Computed values

[r2SCAN+U+rVV10] InCrF3 [P-1, no. 2]: C11 = 32.5 GPa, C12 = 12.2 GPa, C13 = 16.2 GPa, C22 = 77.9 GPa, C23 = 21.7 GPa, C33 = 44.7 GPa
[r2SCAN] Pr5C2Cl9 [P-1]: C44 = 15.0 GPa, C55 = 13.7 GPa, C66 = 18.5 GPa, C14 = 2.0 GPa, C15 = -0.7 GPa, C16 = 4.0 GPa